First-principles data

crystal & case & method & remark & E$_{t}$ − E$_{v}$ (+1/-1), Si$_{0.5}$Ge$_{0.5}$ [eV] \\
\hline
H interstitial near the interface of coherent Si$_{0.5}$Ge$_{0.5}$ on Si(001) & 4.2 Å into the Si$_{0.5}$Ge$_{0.5}$ from interface 1, 2 Si neighbours at charge +1, 1 Si at charge -1 & r2SCAN meta-GGA & one site in one model; the same calculation in HSE06 missed its lab check & 0.05 \\